Crystal; Symmetry; Theory; Energy of formation [eV/atom]
Tl2InPaCl8; P2/m; r²SCAN+rVV10; -1.6
Ba3Ce2O6; #12; r²SCAN+U; -3.2
Cu3Ag; #2; r2SCAN; 0.1
W2Ir2PtB5; #44; r2SCAN; -0.3
Zr6RhN; #2; r2SCAN; -0.7
LiLa2AgO2S2; #115; r2SCAN; -2.5
Cu4O(AsO4)2; Pnma; r2SCAN; -1.0
KTlTcCl6; #163; r²SCAN+rVV10; -1.4
Cs2Ag2PuSe4; #12; r²SCAN+rVV10; -1.2
ScMgRhZn; #216; r2SCAN; -0.5
NiPdB; P21/m; r2SCAN; -0.2
Sc2ZrPd4Si4; #71; r2SCAN; -0.9
SrCaGa; #62; r2SCAN; -0.3
Ti6NbMn2; #12; r2SCAN; 0.0
C8H8N2O2; P-1; r²SCAN+rVV10; -0.1
CaMg3; #225; r2SCAN; -0.1
MgRhIrGe; #216; r2SCAN; -0.5
LiSrCuF6; #149; r2SCAN; -2.9
Hf4BCS2; #10; r2SCAN; -1.4
Cs2SrCaBi2; #115; r²SCAN+rVV10; -0.9
NiIrZnSn; #216; r2SCAN; -0.1
Ba2CuS3; #71; r²SCAN+rVV10; -1.7
Li4Co3V(PO4)4; #6; r²SCAN+U; -2.3
Sc3Al2Ge4; #12; r2SCAN; -0.6